Simulation summary

Task: estimate the DFT-HSE06 result for F_O-P_Si in α-quartz silica (#154) (charge -1, spin 1/2, about C1 symmetry, nucleus: O with 1 Si at 1.61 Å and 1 P at 1.62 Å, 1.62 Å from the atom with the most spin) (remark: this charge is never the stable one).
Answer: principal ¹⁷O hyperfine value (smallest in size) 0.11 MHz, principal ¹⁷O hyperfine value (middle in size) -2.19 MHz, principal ¹⁷O hyperfine value (largest in size) -12.1 MHz and core-polarization part of the isotropic ¹⁷O hyperfine coupling 1.49 MHz